Within r²SCAN, Tl3MgHg2F9 [P-3m1, No. 164] is found to have an occupation n_6s per Tl atom of 1.9, a Tl 6s-band center vs. VBM (occupied states) of -2.07 eV, an occupation n_6p per Tl atom of 0.4, a Tl 6p-band center vs. VBM (occupied states) of -2.82 eV, an occupation n_5d per Hg atom of 9.9 and a Hg 5d-band center vs. VBM (occupied states) of -3.93 eV.

Pd5AuAl3 [P63/mcm, No. 193] was studied in r²SCAN, where its occupation n_4d per Pd atom equals 9.4, its occupied Pd 4d band center relative to the Fermi level equals -3.46 eV, its occupation n_5d per Au atom equals 9.6, its occupied Au 5d band center relative to the Fermi level equals -5.12 eV, its occupation n_3p per Al atom equals 2.1 and its occupied Al 3p band center relative to the Fermi level equals -3.95 eV.